Simulation summary

GeSi3 (No. 187); DFT (PBEsol); theoretical largest energy gap near the Fermi level 0.234 eV; theoretical gap between the highest occupied and lowest unoccupied levels 0.234 eV
TiMoSi2 (No. 31), (100)-oriented surface, 3.9 Å film; DFT (PBEsol); electronic DOS in a window of about ±0.2 eV centered on the Fermi energy 0.866 states/eV per atom